DFT results

SevenNet-l3i5 (machine-learned potential) run on TiMoC (space group P3m1, No. 156) finished: heat of formation = -0.53 eV atom⁻¹